DFT results

compound  space group  system  measured  functional  result
tetragonal NiPtFe₆  #123  under uniaxial strain of -1% in the [100] direction  -  DFT (PBEsol)  density of electronic states g(E) within roughly 0.2 eV on either side of the Fermi level 1.016 states/eV per atom; spin polarisation of the electronic states near the Fermi level -52.67 %; maximum atom-resolved spin moment 2.669 μB; strain energy 0.136 meV atom⁻¹; uniaxial stress (+ tensile, − compressive) -0.526 GPa
monoclinic BiInAu₁₀  #5  -  -  PET-OMat-S (machine-learned potential)  V/N 19.3 Å³/atom
zinc-blende InP  F-43m  +2.4% shear strain between [110] and [001]  unstrained InP (cubic (-43m), F-43m): band gap = 1.35 eV  HSE03  calculated minimum direct band gap 1.227 eV
PtCuSn2  P-3m1  +1.6% biaxial strain in the (0001) plane  -  DFT (PBEsol)  V/N 19.6 Å³/atom